According to DFT (r2SCAN), ordered W₀.₅Mo₀.₅C (space group Pmm2, orthorhombic) has a ħω_p (intraband, unscreened) of 3.62 eV, a minimum principal-axis bare plasma energy ħω_p,min of 3.38 eV, a solar absorptance αs (opaque) of 54 %, a luminous transmittance T_lum for a 10 nm thin film of 23 %, a bandwidth of hyperbolic dispersion of 0.00 eV and an absorptive part ε2 of the interband dielectric function averaged from 800 to 2500 nm of 7.1.
According to DFT (r2SCAN), Y6As5F (space group C2/m) has a ρλ figure of merit along the worst transport axis of 29.3 ×10⁻¹⁶ Ω m².
At the hybrid DFT (HSE06) level, Rb₂LiPS₄ (space group P1̄, triclinic) shows a calculated direct band gap of 4.07 eV and a calculated Eg (with SOC) of 4.07 eV.
According to r2SCAN+rVV10, KHfS₃ (space group C2/c, monoclinic) has a formation energy per atom of -1.58 eV/atom.